First-principles data

Q: What does r2SCAN+SOC give for tetragonal MgPdPt₄Sb (space group P4/mmm, #123)?
A: The density of states within about 0.2 eV of the Fermi level is 0.373 states/eV per atom.

Q: What does HSE06 give for In2Sn (space group C2/m) (remark: doubtful: it relaxed to a cell whose proportions differ from the given one's by over 8%)?
A: The density of states within about 0.2 eV of the Fermi level is 0.402 states/eV per atom.

Q: What does r2SCAN+SOC give for Sc2TiN3 (space group Immm)?
A: The density of states within about 0.2 eV of the Fermi level is 0.238 states/eV per atom.

Task: estimate the TASK result for monoclinic AlAs₂In₂P (space group Cm, #8).
Answer: calculated band gap 1.69 eV

Task: estimate the LDA result for Sr8RuRh3 (space group Pm-3m).
Answer: density of states within about 0.4 eV of the Fermi level 0.730 states/eV per atom

Q: What does MS0 give for monoclinic InSc₃Se₆Tl₂ (space group C2/m, #12)?
A: The volume is 26.3 Å³ per atom.

Q: What does r2SCAN give for tetragonal AlW (space group P4/nmm, #129) (remark: without LO-TO splitting)?
A: The top optical phonon is 375 cm⁻¹.

Q: What does HSE06 give for tetragonal ordered Ti₀.₈Zr₀.₂ (space group I4/m, #87)?
A: The energy of formation is 0.12 eV per atom.